Computed values

With GGA-PBEsol, we obtain for YHfNO₂ in I2₁2₁2₁ (at 5 GPa) a directionally averaged hole effective mass (harmonic mean) of 0.994 m_0.
With r²SCAN, we obtain for BiGaN₂ in P3m1 (at 3 GPa) a calculated band gap Eg of 0.00 eV.
Calculations on ordered Ge₀.₄Sn₀.₆S₀.₄Se₁.₆ in P3m1 with r²SCAN+D3(BJ) yield an average volume per atom of 24.2 Å³/atom.
With MACE-MPA-0 (machine-learned potential), we obtain for K₃OsS₄ in I4/mmm (remark: doubtful: it relaxed to a cell whose proportions differ from the given one's by over 8%) an elastic stiffness constant C44 of 4.88 GPa, a νH of 0.310, a vL (polycrystal) of 3.416 km/s, a speed of sound (shear waves, polycrystal) of 1.791 km/s and a Debye temperature from elastic constants of 188.8 K.
Calculations on Ag₂ScGaS₄ in I4̄2m with r²SCAN yield a Voigt–Reuss–Hill shear modulus of 12.68 GPa, a Young's modulus (Voigt–Reuss–Hill average) of 35.74 GPa, an elastic stiffness constant C11 of 78.89 GPa, an elastic stiffness constant C12 of 65.76 GPa and an elastic stiffness constant C13 of 57.18 GPa.
Calculations on Fe₄Mn₃Ni in Pmmm with PBEsol+DMFT yield a largest screened d-shell local moment in the paramagnetic phase of 1.968 Bohr magnetons and a largest instantaneous d-electron local moment of 2.697 Bohr magnetons.
With r²SCAN, we obtain for Ru₃Ni₃Ge₂Si₂ in Cm ((010) biaxial strain, ε = -0.5%) a unit-cell edge length a of 12.34 Å, a b-axis lattice constant of 3.857 Å, a length of lattice vector c of 6.887 Å, a density of 8.278 g/cm^3, a mean nearest-neighbour (NN) spacing of 2.356 Å and a minimum first-shell distance around Ru of 2.392 Å.
Calculations on Ti₂Ni₃Si₄ in P3̄m1 with r²SCAN yield a formation enthalpy of -0.40 eV/atom.
Calculations on Y6As5S in C2/m (+3% biaxial strain in the (001) plane, other dimensions held) with SevenNet-0 (machine-learned potential) yield an elastic strain energy of 21.26 meV per atom and a mean in-plane stress σ∥ (positive = tensile) of 4.427 GPa.
Calculations on Y₂BiSbO₆ in R3 with r²SCAN yield a unit-cell edge length a of 6.195 Å and a density of 5.776 g/cm^3.
Calculations on ThCr2Si2-type BaRh₂As₂ with r²SCAN yield a formation enthalpy of -0.94 eV/atom.
Calculations on RbErS₂ in R3̄m with GGA-PBEsol yield a largest local magnetic moment (spin contribution) of 2.708 Bohr magnetons.